Simulation summary

| crystal | space group | system | theory | remark | result |
|---|---|---|---|---|---|
| PdCo2Ni intermetallic | P4/mmm | - | PBEsol | doubtful | net spin moment 1.10 μ_B/atom |
| HfZrSe3Te | P3m1 | - | LDA | - | DOS near E_F (about ±0.2 eV) 0.198 states/eV per atom |
| lanthanum osmium silicide (LaOs3Si2) | P6/mmm | - | PBE | doubtful | DOS near E_F (about ±0.2 eV) 0.870 states/eV per atom |
| lead hafnium tin oxide (Pb2HfSnO6) | I4/m | - | mBJ | - | hole eff. mass (directional harmonic avg.) 1.028 mₑ |
| RbKAs2F12 | P-1 | - | PBEsol | - | minimum optical phonon frequency ω_min at the Γ point (imaginary modes negative) 23.74 cm-1 |
| scandium lutetium oxide (ScLuO3) | R-3c | - | vdW-DF2 | - | hole eff. mass (directional harmonic avg.) 0.800 mₑ |
| AlBN2 | R3m | - | PW91 | - | volume per atom 8.4 Å³ per atom |
| Ge2InSb3Se8 | C222 | - | PBEsol | - | volume per atom 25.0 Å³ per atom |
| BaPbSr2Hf4O12 | I4/mmm | at a pressure of 15 GPa | SCAN | - | computed min. direct gap 4.238 eV |
| CoCuSn2 | P-6m2 | -1% uniaxial strain along [11-20] | PBE | - | lattice parameter along the a axis 4.071 Å; c 10.18 Å; crystallographic density D_x 8.239 g/cm3; mean NN distance 2.572 Å; minimum first-shell coordination distance d_min of Co 2.462 Å; maximum first-shell Co–neighbour separation r_max 2.651 Å |
| MoGa intermetallic | P4/mmm | at a pressure of 3 GPa | PBE | - | DOS near E_F (about ±0.2 eV) 0.902 states/eV per atom; average v_F 5.598 10⁵ m/s |
| SnPtS4 | C2/m | - | HSE06 | - | computed min. direct gap 2.226 eV |
| Li2Mg3As2S | P4/mmm | - | PBEsol | - | DOS near E_F (about ±0.2 eV) 0.187 states/eV per atom |
| BN (boron nitride) | F-43m | [111] axis strained uniaxially by -1.5% | CHGNet 0.3.0 (machine-learned potential) | - | E_strain 2.451 meV atom⁻¹; σ (uniaxial, tension positive) -9.376 GPa |
| BiNiO3 (bismuth nickelate) | P4mm | - | r²SCAN | - | DOS near E_F (about ±0.2 eV) 0.320 states/eV per atom |
| magnesium zinc oxide (MgZn3O4) | Pmm2 | (001)-plane biaxial strain: +0.75% | PBE | - | lattice parameter along the a axis 3.302 Å; lattice constant b 6.586 Å; c 4.553 Å; crystallographic density D_x 4.770 g/cm3; mean NN distance 1.997 Å; minimum first-shell coordination distance d_min of O 1.983 Å |
| Nb3WS4Se4 | - | 2D sheet, in-plane uniaxial ε = +1%, ⊥ shortest lattice translation | PET-OMat-S (machine-learned potential) | - | E_strain 0.655 meV atom⁻¹; uniaxial stress as force per unit width (positive for tension) 0.673 N/m |
| Ti3NiSi4 | Pm | +1.5% uniaxial strain along [001], other dimensions held | PBEsol | - | computed E_gap 0.00 eV |
| cubic PbTiO3 | Pm-3m | - | HSE03 | - | computed E_gap 2.50 eV |
| Sb2Se2Te | - | 2D sheet, +1.5% in-plane biaxial strain | PBEsol | doubtful | ionisation energy 5.54 eV |
| MgH2 (magnesium hydride) | Imma | initial structure: Imma | LDA | - | computed E_gap 2.60 eV |
| yttrium aluminum indium nitride (YAlIn2N4) | Pmm2 | keeping the YSc2AlN4 lattice | mBJ | - | computed min. direct gap 1.755 eV |
| cadmium zinc sulfide (CdZnS2) | P-4m2 | (110)-plane biaxial strain: -0.5% | PBE | - | minimum optical phonon frequency ω_min at the Γ point (imaginary modes negative) 69.52 cm-1; mean high-frequency relative permittivity 6.114; polarization-averaged long-wavelength refractive index 2.473 |
| GaAlSb2 | Cm | -1.6% uniaxial strain along [001] | LDA | - | maximum first-shell Ga–neighbour separation r_max 2.630 Å; average lateral strain 0.488 % |